Calculated properties

Crystal & Space group & Theory & Distance between the Fermi level and the nearest Weyl or Dirac point by r2SCAN [eV] & Separation of the Weyl points nearest the Fermi level by r2SCAN [Å⁻¹] \\
\hline
MgTa$_{2}$N$_{3}$ & P6$_{3}$/mcm & r2SCAN with spin-orbit coupling & 0.02 & 0.00 \\